HSE06 gives Hf2Sn (P63/mmc) a lowest optical phonon at the zone centre (negative if imaginary) of 64.84 cm⁻¹.